First-principles data

- CH7P7S4 in Pc: rVV10 (remark: without LO-TO splitting) highest Γ-point phonon frequency 2324 cm^-1
- Mn<sub>3</sub>FePb<sub>2</sub>F<sub>12</sub> in C2, monoclinic: SevenNet-l3i5 (machine-learned potential) (remark: without LO-TO splitting) highest Γ-point phonon frequency 377 cm^-1